Simulation summary

[r2SCAN+rVV10] C10H12F8 [P21/c]: conduction-band effective mass = 1.90 m_0